1. bare Ru(0001) versus methylated amorphous SiO2 (a model of SiOCH), with 2.8 Si-CH3 and 1.4 OH per nm², initial uptake of tricarbonyl(trimethylenemethane)ruthenium after the inhibitor acetic acid (100 Pa; a layer with a one-molecule gap in each cell wherever it stays, which leaves SiOCH with none), precursor supplied at 10 Pa: transition-state theory on optB88-vdW//r²SCAN+rVV10 (no better than guessing on published processes) (remark: r2SCAN+rVV10 missed its lab check on sticking probabilities; first steps on ideal surfaces, not a film's selectivity; one patch of a glass that a learned potential made; the slab may have a lower form; this approach missed its lab check on selectivity; uptake on Ru(0001) is rough; uptake on SiOCH may be too low) orders of magnitude by which uptake on Ru(0001) is faster than on SiOCH at 150 °C -17.2